## K2Sr(OH)2Se·6H2O [P4mm, #99]
r2SCAN+rVV10 results
density: 2.52 g/cm³
energy above competing phases: 11 meV/atom
cohesive energy: 3.67 eV/atom

## Rb2Fe2O5 [I213, #199]
r2SCAN+U results
volume: 18.2 Å³ per atom

## Na2LaGdTe4 [R-3m, #166]
r2SCAN+rVV10 results
net moment: 0.00 μB per atom

## ZnB2S4 [I-4, #82]
r²SCAN results
volume: 15.7 Å³ per atom

## Mn2FeCl6 [Pnnm, #58], transition: Néel
r2SCAN+U+rVV10 fit to orders, Monte Carlo results
Néel temperature by the fit to orders: 104 K

## NbMnSi [Pnma, #62]
r²SCAN results
net moment: 0.71 μB per atom

## Ag3Co2F7 [P-1, #2]
r2SCAN+U results
theoretical least direct gap: 1.60 eV

## Tl3IrF6 [P-3m1]
r²SCAN results
theoretical band gap: 1.98 eV

## (H3O)VBr3 [P63, #173]
r2SCAN+U results
net moment: 0.00 μB per atom

## RbNa3GeO3 [P21, #4]
r²SCAN results
volume: 19.6 Å³ per atom

## MgGaSbTe [R3m, #160]
r2SCAN+rVV10 results
density: 4.62 g/cm³
cohesive energy: 3.11 eV/atom

## TiNbO4 [Cmmm, #65]
r²SCAN results
volume: 11.1 Å³ per atom

## LiOH·H2O [C2/m]
HSE results
net moment: 0.00 μB per atom

## GdO(OH) [P21/m, #11]
r²SCAN results
largest atomic moment: 6.86 μB
magnetisation: 0.00 T
lead of parallel spins over the best other order: -5 meV per magnetic atom

## Pt3Sb [Pm-3m]
r²SCAN results
net moment: 0.00 μB per atom

## ErCu2ScTe4 [P2/m, #10]
r2SCAN+rVV10 results
energy of formation: -0.95 eV per atom